4H-SiC(0001):H, one H atom per outermost Si, reaction Si-H* + WF6 → Si-WF5* + HF (ligand exchange on a hydrogen-ended surface), periodic cell with a 0.98 nm² cross section by HSE06-D3(BJ)//r²SCAN+rVV10 with a ωB97M-V cluster correction (remark: not checked against measurements; on the hexagonally stacked one of this polytype's two terraces) → energy of adsorption of the unreacted species (exothermic taken as negative) -0.30 eV, ΔE_rxn (separated reactants → separated products) 1.96 eV, reaction energy ΔE from non-interacting reactants to adsorbed products, desorption not included 2.22 eV, desorption energy of the gas-phase product -0.26 eV
clean Ge(001)-2×1, reaction SiCl4(g) → SiCl3* + Cl* (dissociative adsorption; the two halves go to neighbouring atoms of two dimers in one row) at whichever two nearby dimer atoms give the lowest path (bare Ge and bare Ge), 2.56 nm² cell by HSE06-D3(BJ)//r²SCAN+rVV10 (remark: not checked against measurements) → precursor-state adsorption energy before reaction (negative = bound) -0.62 eV, energy of reaction, from isolated reactants to product -1.75 eV, reaction energy ΔE, separated reactants → product, at the most favorable site found -1.99 eV
β-Si3N4(0001) slab covered with 6.0 Cl/nm² and 6.0 NH/nm², etch step (*N)2(*NH)SiCl + HF(g) → (*N)2SiClF + *NH2 (HF breaking the Si-N back bond (to *NH)), periodic slab with a lateral area of 1.50 nm² by HSE06-D3(BJ)//r²SCAN+rVV10 with a ωB97M-V cluster correction (remark: not checked against measurements) → adsorption energy of the pre-reaction complex (negative if exothermic) -0.14 eV
H-passivated GaN(000-1), reaction Zn(C2H5)2(g) + H* → ZnC2H5* + C2H6(g) (exchange with a surface group; the molecule's C atom bonds to the surface group's H atom, and the rest of the molecule stays on the surface) at a surface N atom, 3/4 ML H, 1.05 nm² supercell by r²SCAN+rVV10 (remark: not checked against measurements) → precursor-state adsorption energy before reaction (negative = bound) -1.24 eV, ΔE_rxn from the separated reactants to the separated products -0.92 eV, product-complex energy relative to the separated reactants (products adsorbed, not yet desorbed) -1.21 eV, desorption energy of the gaseous product 0.29 eV
α-cristobalite SiO2(101) with 4.9 single silanols per nm², reaction O-BF2* + H2O → O-BF(OH)* + HF (co-reactant's ligand exchange; following O-H* + BF3 → O-BF2* + HF; the grafted B is bonded to one O of the surface), 1.63 nm² cell by HSE06-D3(BJ)//r²SCAN+rVV10 with a ωB97M-V cluster correction (remark: not checked against measurements) → energy of adsorption of the unreacted species (exothermic taken as negative) -0.91 eV, ΔE_rxn (separated reactants → separated products) 0.04 eV, reaction energy ΔE from non-interacting reactants to adsorbed products, desorption not included -0.43 eV, desorption energy of the gas-phase product 0.47 eV
clean silicon (001) 2×1 surface under an equibiaxial in-plane strain of +1.5%, reaction SiH3CH3(g) → SiH2CH3* + H* (dissociative adsorption) at the two atoms of one dimer (bare Si and bare Si), 2.44 nm² slab cell by RPBE//r²SCAN+rVV10 (remark: not checked against measurements) → precursor-state adsorption energy before reaction (negative = bound) 0.04 eV
hydroxylated m-ZrO2(001) surface with 7.5 nm⁻² of bridging OH, reaction O-Ti(NMe2)3* + H2O → O-Ti(NMe2)2(OH)* + HNMe2 (co-reactant's ligand exchange; following O-H* + Ti(NMe2)4 → O-Ti(NMe2)3* + HNMe2; the grafted Ti is bonded to two O and one OH of the surface), periodic cell with a 1.07 nm² cross section by HSE06-D3(BJ)//r²SCAN+rVV10 (remark: not checked against measurements) → energy of adsorption of the unreacted species (exothermic taken as negative) -0.79 eV, ΔE_rxn (separated reactants → separated products) -0.51 eV, E(separated products) − E(separated reactants) at the best site found -0.78 eV, reaction energy ΔE from non-interacting reactants to adsorbed products, desorption not included -1.55 eV, desorption energy of the gas-phase product 1.03 eV
hydroxylated α-Al2O3(0001) surface with 15.3 nm⁻² of bridging OH, reaction O-H* + SiMe(OMe)3 → O-SiMe(OMe)2* + MeOH (first ligand exchange), periodic cell with a 1.37 nm² cross section by RPBE//r²SCAN+rVV10 (remark: not checked against measurements) → energy of adsorption of the unreacted species (exothermic taken as negative) 0.15 eV, ΔE_rxn (separated reactants → separated products) 0.62 eV, E(separated products) − E(separated reactants) at the best site found 0.48 eV, reaction energy ΔE from non-interacting reactants to adsorbed products, desorption not included 0.47 eV, desorption energy of the gas-phase product 0.15 eV
clean m-HfO2(-111), ligand transfer O* + WOF4 → O-WOF3* + F*, which hands F to a top Hf atom (originally bonded to 6 O), lateral cell area of 1.31 nm² by ωB97M-V//r²SCAN+rVV10 (remark: not checked against measurements) → adsorption energy of the unreacted molecule (negative = exothermic) -3.42 eV, reaction energy referenced to the separated reactants -3.03 eV
H-covered Ge(001)-2×1, reaction GeH3SiH3(g) + H* → GeH3* + SiH4(g) (exchange with a surface group; the two bonds swap partners) at a surface Sn atom next to Ge, 2.56 nm² cell by RPBE//r²SCAN+rVV10 (remark: not checked against measurements) → precursor-state adsorption energy before reaction (negative = bound) 0.34 eV, energy of the separated products relative to the separated reactants, at the best site found -0.40 eV
CdF2(111) facet, ligand transfer F* + AlCl(CH3)2 → Cl* + AlF(CH3)2, which hands Cl to a top Cd atom (originally bonded to 7 F), lateral cell area of 1.50 nm² by HSE06-D3(BJ)//r²SCAN+rVV10 (remark: not checked against measurements) → adsorption energy of the unreacted molecule (negative = exothermic) -2.06 eV, ΔE_rxn (separated reactants → separated products) -1.06 eV
clean (2×2)-reconstructed InN(000-1) with indium adatoms, reaction AlCl3(g) → AlCl2* + Cl* (dissociative adsorption; AlCl2 goes to the N rest atom and Cl to the In adatom) at an adatom and the nearest rest atom (bare In and bare N), 1.30 nm² slab cell by r²SCAN+rVV10 (remark: not checked against measurements) → precursor-state adsorption energy before reaction (negative = bound) -4.42 eV, energy of reaction, from isolated reactants to product -4.41 eV